| compound | space group | case | method | remark | result |
|---|---|---|---|---|---|
| Zn2GeSiSb2As2 | #5 | - | DFT-PBEsol | - | VRH shear modulus G 33.82 GPa; isotropic Young's modulus in the Voigt–Reuss–Hill (VRH) scheme 85.65 GPa; maximum phonon frequency at Γ (simulation cell) 351.0 cm⁻¹; energy of mixing ΔE_mix (reference states: Zn2GeSiAs4 and Zn2GeSiSb4, both in space group I-4) 29.20 meV per atom; VRH Poisson's ratio 0.266; speed of sound (longitudinal, polycrystalline) 4.490 km s⁻¹ |
| YLiI4 | #12 | - | DFT (LDA) | doubtful: it includes the strain energy of another functional's geometry | formation enthalpy -1.70 eV per atom |
| ZrS2 | R-3m | -1% biaxial strain in the (0001) plane | rVV10 | - | atomic volume 22.9 Å³/atom |
| Ba4SeTe3 | #47 | at 4.5 GPa | DFT-PBEsol | - | atomic volume 36.1 Å³/atom |
| BaPdTe | F-43m | - | DFT-r2SCAN | - | atomic volume 30.4 Å³/atom |
| Pt3Pd3La4Ca2 | #139 | - | DFT-PBEsol | - | speed of sound (longitudinal, polycrystalline) 3.391 km s⁻¹; transverse wave speed cT in a polycrystalline solid 1.624 km s⁻¹; Debye temperature ΘD from the average sound velocity 191.9 K |
| Au2BrI | P-421m | at 0.5 GPa | HSE06+D3(BJ) | - | lowest optical phonon frequency at Γ (imaginary shown as negative) 24.70 cm⁻¹ |
| Al4Ag | #87 | - | SevenNet-0 (machine-learned potential) | - | formation enthalpy 0.02 eV per atom |
| CuRhTi4 | #65 | - | r²SCAN+SOC | - | atomic volume 15.2 Å³/atom |
| PbCdF6 | #148 | (0001) biaxial strain, ε = -1.5% | DFT-r2SCAN | - | E_strained − E_unstrained 0.405 meV per atom; average in-plane stress (σxx + σyy)/2 (tensile > 0) -0.298 GPa |
| Zn4Ca2S5Se | #156 | - | DFT-PBEsol | - | atomic volume 23.0 Å³/atom |
| TaHf3C4 | #65 | - | MACE-MPA-0 (machine-learned potential) | without LO-TO splitting | top zone-centre optical mode 723 cm⁻¹ |
| TaTi4C4 | #87 | - | MACE-MPA-0 (machine-learned potential) | - | formation enthalpy -0.82 eV per atom |
| NiZr3N | #63 | - | PET-OMAD-S (machine-learned potential) | - | atomic volume 15.7 Å³/atom |
| ZrCu2Hg | Fm-3m | - | DFT-HSE06 | - | computed bandgap energy 0.00 eV |
| ScGdO3 | #62 | -3% [001] uniaxial strain | MACE-MPA-0 (machine-learned potential) | - | E_strained − E_unstrained 7.334 meV per atom; σ_uniaxial (tensile > 0) -5.945 GPa |